Computed values

| formula | system | method | remark | bond dissociation energy at 0 K [eV] |
|---|---|---|---|---|
| the gas-phase dissociation HfCl2(NH3) → HfCl2 + NH3 | - | ωB97M-V//ωB97X-D3(BJ) | not checked against measurements; spin-contaminated | 0.76 |
| GeHFCl₂ → GeHCl₂ + F (gas phase) | - | B2GP-PLYP-D3(BJ)//ωB97X-D3(BJ) | not checked against measurements | 5.27 |
| the gas-phase dissociation SiCl(OH) → SiCl + OH | - | B2GP-PLYP-D3(BJ)//ωB97X-D3(BJ) | not checked against measurements | 5.26 |
| reaction MoF(OH)(g) → MoF(g) + OH(g) | - | B2GP-PLYP-D3(BJ)//ωB97X-D3(BJ) | not checked against measurements | 4.24 |
| SnHI₃ → SnHI₂ + I (gas phase) | - | PBE0-D3(BJ)//ωB97X-D3(BJ) | not checked against measurements | 2.47 |
| gas-phase dissociation Si(vinyl)2 → Si(vinyl) + C2H3 | - | PBE0-D3(BJ)//ωB97X-D3(BJ) | not checked against measurements | 3.50 |
| MoFCl₃ → MoFCl₂ + Cl (gas phase) | - | PBE0-D3(BJ)//ωB97X-D3(BJ) | not checked against measurements | 3.39 |
| gas-phase dissociation NHiPr → NiPr + H | parent molecule: isopropylaminyl radical | ωB97M-V//ωB97X-D3(BJ) | not checked against measurements | 3.63 |
| gas-phase dissociation Zr(CH2Ph)Cl3 → Zr(CH2Ph)Cl2 + Cl | - | r2SCAN-D4//ωB97X-D3(BJ) | not checked against measurements | 4.75 |
| the gas-phase dissociation RuI2 → RuI + I | - | r2SCAN-D4//ωB97X-D3(BJ) | not checked against measurements; includes a large, rough spin-orbit shift | 2.99 |
| the gas-phase dissociation AlMe3(thf) → AlMe3 + THF | thf: tetrahydrofuran | PBE0-D3(BJ)//ωB97X-D3(BJ) | not checked against measurements | 0.92 |
| TeO₂Br₂ → TeO₂Br + Br (gas phase) | - | B2GP-PLYP-D3(BJ)//ωB97X-D3(BJ) | not checked against measurements | 1.75 |
| gas-phase dissociation SnHMe2 → SnMe2 + H | - | r2SCAN-D4//ωB97X-D3(BJ) | not checked against measurements | 2.04 |
| the gas-phase dissociation ZrF2(OH) → ZrF2 + OH | - | ωB97M-V//ωB97X-D3(BJ) | not checked against measurements; a ground state's spin is unsure | 5.76 |
| reaction HfCl₂(NH₂)(g) → HfCl₂(g) + NH₂(g) | - | r2SCAN-D4//ωB97X-D3(BJ) | not checked against measurements | 4.65 |
| gas-phase dissociation SiH3(tBu) → SiH2(tBu) + H | - | PBE0-D3(BJ)//ωB97X-D3(BJ) | not checked against measurements | 3.73 |
| SiHFCl → SiHF + Cl (gas phase) | - | r2SCAN-D4//ωB97X-D3(BJ) | not checked against measurements | 3.75 |
| WOS₂ → WOS + S (gas phase) | - | r2SCAN-D4//ωB97X-D3(BJ) | not checked against measurements; a ground state's spin is unsure | 4.80 |
| gas-phase dissociation IrCp(CO)(NCMe) → IrCp(NCMe) + CO | NCMe: acetonitrile | r2SCAN-D4//ωB97X-D3(BJ) | not checked against measurements | 3.00 |
| the gas-phase dissociation GeH(NMe2)2 → Ge(NMe2)2 + H | - | r2SCAN-D4//ωB97X-D3(BJ) | not checked against measurements | 1.44 |
| gas-phase dissociation AlMe2(CH2tBu) → AlMe2 + CH2tBu | - | B2GP-PLYP-D3(BJ)//ωB97X-D3(BJ) | not checked against measurements | 3.32 |
| gas-phase dissociation TeEtF → TeEt + F | - | B2GP-PLYP-D3(BJ)//ωB97X-D3(BJ) | not checked against measurements | 3.51 |
| gas-phase dissociation PH2Ph → PHPh + H | - | CCSD(T)//ωB97X-D3(BJ) | not checked against measurements | 3.25 |
| gas-phase dissociation Mo(NtBu)H2 → Mo(NtBu)H + H | - | r2SCAN-D4//ωB97X-D3(BJ) | not checked against measurements | 2.74 |
| reaction SeH(NCO)(g) → SeH(g) + NCO(g) | - | CCSD(T)//ωB97X-D3(BJ) | not checked against measurements | 2.48 |
| GaCl(NH₂) → Ga(NH₂) + Cl (gas phase) | - | r2SCAN-D4//ωB97X-D3(BJ) | not checked against measurements | 2.64 |
| the gas-phase dissociation SnEt4 → SnEt3 + C2H5 | - | r2SCAN-D4//ωB97X-D3(BJ) | not checked against measurements | 2.43 |
| CHF₂Br → CF₂Br + H (gas phase) | - | ωB97M-V//ωB97X-D3(BJ) | not checked against measurements | 4.27 |
| gas-phase dissociation furan → C4H3O (SMILES [c]1ccoc1) + H | - | PBE0-D3(BJ)//ωB97X-D3(BJ) | not checked against measurements | 4.99 |
| gas-phase dissociation Ir(Me-amd)2 → Ir(Me-amd) + Me-amd | Me-amd: N,N'-dimethylacetamidinato | PBE0-D3(BJ)//ωB97X-D3(BJ) | not checked against measurements | 5.03 |
| the gas-phase dissociation CH2FCN → CH2CN + F | parent molecule: fluoroacetonitrile | ωB97M-V//ωB97X-D3(BJ) | not checked against measurements | 4.21 |
| NbFCl₃ → NbCl₃ + F (gas phase) | - | ωB97M-V//ωB97X-D3(BJ) | not checked against measurements | 5.55 |